{"formula": "V₂Se₃(001) slab", "sg": "P1̄", "case": "film thickness 7.8 Å", "xc": "HSE06", "remark": "not the ground state", "maximum spin magnetic moment on a single atom [μB]": 2.193}
{"formula": "Mo₄SSe₆Te", "sg": "Pm", "case": "V_Mo[0] (site 4 of 4), pure-element reservoirs, 24-atom supercell", "xc": "rVV10", "remark": "doubtful: the cell, or its vacuum, may be too small for this result", "defect formation enthalpy ΔHf [eV]": 4.35}
{"formula": "RaPo₃(100) slab", "sg": "P4/mbm", "case": "film thickness 16.5 Å", "xc": "r²SCAN", "valence band maximum below the vacuum level [eV]": 4.86}
{"formula": "Mn₂Co₄Au₂N", "sg": "I4/mmm", "xc": "PBEsol+DMFT", "largest persistent d-electron local moment in the paramagnet [μB]": 3.292, "largest instantaneous d-shell magnetic moment [μB]": 3.517}
{"formula": "Hf₂Zr₂N₃(110) slab", "sg": "C2/m", "case": "film thickness 9.2 Å", "xc": "rev-vdW-DF2", "D(E) averaged from about 0.2 eV below to about 0.2 eV above EF [states/eV per atom]": 0.559}
{"formula": "BaYCu2Ge2", "sg": "P-3m1", "case": "neutral Ge vacancy, 24-atom cell, from the pure elements", "xc": "MACE-MPA-0 (machine-learned potential)", "defect formation enthalpy ΔHf [eV]": 2.10}
{"formula": "Hf₂Ir(100) slab", "sg": "I4/mmm", "case": "film thickness 8.1 Å", "xc": "LDA", "work function Φ [eV]": 3.42}
{"formula": "CaLaPd₄Ge₂(112̄0) slab", "sg": "P6̄m2", "case": "film thickness 6.5 Å", "xc": "HSE06", "remark": "doubtful: it includes the strain energy of another functional's geometry", "surface energy σ [J m⁻²]": 1.03}
{"formula": "Ca2PtGe2", "sg": "C2/m", "case": "neutral Pt vacancy, 30-atom cell", "xc": "r2SCAN+SOC", "D(E) averaged from about 0.4 eV below to about 0.4 eV above EF [states/eV per atom]": 0.398}
{"formula": "Ga6AlN7", "sg": "Cm", "xc": "HSE06", "computed largest energy gap near the Fermi level [eV]": 3.309, "computed HOMO-LUMO energy gap ΔEHL [eV]": 3.309}
{"formula": "MgAu₆Ag", "sg": "P6̄m2", "case": "Li_Au (site 2 of 2), 1-in-18 replacement", "xc": "BEEF-vdW", "D(E) averaged from about 0.4 eV below to about 0.4 eV above EF [states/eV per atom]": 0.284}
{"formula": "MgLa₅Sc₂", "sg": "I4mm", "case": "Mgᵢ[0], pure-element reservoirs, 32-atom supercell", "xc": "r²SCAN", "defect formation enthalpy ΔHf [eV]": 1.26}